DFT results

At the r2SCAN on HSE06 geometries level, the F_{O}–F_{O} pair in HfO2 (space group Pca2_1, orthorhombic) (charge -1, spin 1/2, on the O site with 3 Hf at a mean 2.10 Å and the O site with 4 Hf at a mean 2.18 Å, about C1 symmetry, nucleus: F with 3 Hf at 2.19 to 2.35 Å, 1 F at 2.24 Å and 3 O at 2.40 to 2.47 Å, part of the defect, 5.13 Å from the atom with the most spin) (remark: this charge is never the stable one; the electron may be partly the host's own; in a test radical the isotropic part was over 25% off the all-electron value) shows an isotropic part of the fluorine-19 hyperfine coupling of -0.69 MHz and an anisotropic ¹⁹F hyperfine constant b (A∥ = a + 2b) of -0.61 MHz.
According to DD-PBE0 on HSE06 geometries, the F_{i}–Ti_{Si} pair in 4H-SiC (4H polytype, charge 0, spin 1/2, on the quasi-cubic site of Si, about Cs symmetry, nucleus: F with 1 C at 1.43 Å and 1 Ti at 1.87 Å, part of the defect, 1.87 Å from the atom with the most spin) (remark: this charge is never the stable one; rough, as it's sensitive to the k-mesh) has an isotropic part of the fluorine-19 hyperfine coupling of 34.1 MHz and an anisotropic ¹⁹F hyperfine constant b (A∥ = a + 2b) of 7.35 MHz.
At the r2SCAN on HSE06 geometries level, F on O's site next to F on O's site in cubic Y2O3 (space group Ia-3) (charge -1, spin 1/2, about C1 symmetry, nucleus: F with 4 Y at 2.33 to 2.42 Å, 1 F at 2.49 Å and 4 O at 2.58 to 2.65 Å, part of the defect, 4.5 Å from the atom with the most spin) (remark: in a test radical the isotropic part was over 25% off the all-electron value) shows an isotropic part of the fluorine-19 hyperfine coupling of 0.29 MHz and an anisotropic ¹⁹F hyperfine constant b (A∥ = a + 2b) of 0.28 MHz.
At the HSE06 level, the F_{N}–F_{N} pair in alpha-GaN (charge +1, spin 1/2, about C1 symmetry, nucleus: F with 2 Ga at 1.94 to 2.02 Å and 1 F at 2.22 Å, part of the defect, 4.18 Å from the atom with the most spin) (remark: this charge is never the stable one; rough, as it's sensitive to the k-mesh; in a test radical the isotropic part was over 25% off the all-electron value) shows an isotropic part of the fluorine-19 hyperfine coupling of 3.89 MHz and an anisotropic ¹⁹F hyperfine constant b (A∥ = a + 2b) of 0.76 MHz.
At the HSE06 level, F on O's site next to N on O's site in monoclinic ZrO2 (space group P21/c) (charge -1, spin 1/2, on the O site with 4 Zr at a mean 2.21 Å and the O site with 3 Zr at a mean 2.09 Å, about C1 symmetry, nucleus: F with 3 Zr at 2.18 to 2.31 Å, part of the defect, 2.18 Å from the atom with the most spin) (remark: in a test radical the isotropic part was over 25% off the all-electron value) shows an isotropic part of the fluorine-19 hyperfine coupling of 10.0 MHz and an anisotropic ¹⁹F hyperfine constant b (A∥ = a + 2b) of 7.12 MHz.
At the PBEsol on HSE06 geometries level, the Mg_{Ti}–F_{O} pair in antiferrodistortive SrTiO3 (charge 0, spin 1/2, on the O site with 4 Sr and 2 Ti at a mean 2.49 Å, about C1 symmetry, nucleus: F with 1 Mg at 2.02 Å, 1 Ti at 2.13 Å and 2 Sr at 2.63 Å, part of the defect, 2.84 Å from the atom with the most spin) (remark: this charge is never the stable one; some of the distortion may be the host's own; in a test radical the isotropic part was over 25% off the all-electron value) shows an isotropic part of the fluorine-19 hyperfine coupling of -5.57 MHz and an anisotropic ¹⁹F hyperfine constant b (A∥ = a + 2b) of 1.08 MHz.
At the DD-PBE0 on HSE06 geometries level, the Ta_{Hf}–F_{O} pair in ordered Hf0.5Zr0.5O2 (space group Pc, monoclinic) (polar orthorhombic phase, Hf and Zr in alternate (001) planes, charge -1, spin 1/2, on the O site with 2 Hf and 2 Zr at a mean 2.19 Å, about C1 symmetry, nucleus: F with 2 Zr at 2.16 to 2.33 Å, 1 Hf at 2.21 Å and 1 O at 2.47 Å, part of the defect, 3.08 Å from the atom with the most spin) (remark: this charge is never the stable one) shows an isotropic part of the fluorine-19 hyperfine coupling of 17.5 MHz, an anisotropic ¹⁹F hyperfine constant b (A∥ = a + 2b) of 3.56 MHz and a Voronoi spin population of the atom of 0.005 electrons.
At the DD-PBE0 on HSE06 geometries level, the F_{O}–C_{O} pair in bixbyite In2O3 (space group Ia-3, cubic) (charge 0, spin 1/2, about C1 symmetry, nucleus: F with 2 In at 2.16 to 2.19 Å, part of the defect, 3.0 Å from the atom with the most spin) (remark: this charge is never the stable one) shows an isotropic part of the fluorine-19 hyperfine coupling of 5.12 MHz, an anisotropic ¹⁹F hyperfine constant b (A∥ = a + 2b) of 9.78 MHz and a Voronoi spin population of the atom of 0.005 electrons.
According to DD-PBE0 on HSE06 geometries, the Va_{O}–F_{O} pair in HfSiO4 (space group I4_1/amd, tetragonal) (charge -2, spin 1/2, about Cs symmetry, nucleus: F with 2 Hf at 2.06 to 2.23 Å, part of the defect, 4.36 Å from the atom with the most spin) has an isotropic part of the fluorine-19 hyperfine coupling of -34.1 MHz, an anisotropic ¹⁹F hyperfine constant b (A∥ = a + 2b) of -3.28 MHz and a Voronoi spin population of the atom of -0.001 electrons.